First-principles data

DFT (r2SCAN) run on Cu3RuO4 [C2/m] (remark: the magnetic order is undecided) finished: largest atomic moment = 0.75 μB, magnetisation = 0.00 T, size of the spin polarisation at Fermi level = 0.00 %